compound; symmetry; system; method; work function [eV]; lab value
VOCl; -; atomically thin sheet; DFT-LDA; 5.12; -
GaSb (100); I4̄m2; 13.9 Å thick; r²SCAN; 4.29; GaSb (F-43m): work function 4 eV (single crystal, (100) face, p-type)
Cu₂TlSe₂ (100); I4/mmm; 3.8 Å thick; GGA-PBEsol; 4.90; -
Pd₂Ni₅ (100); C2/m; 12.0 Å thick; DFT-LDA; 4.75; -